Calculated properties

Compound	Space group	Theory	N(EF) [per eV per atom]
Hf2CoGe	Amm2	r²SCAN	0.51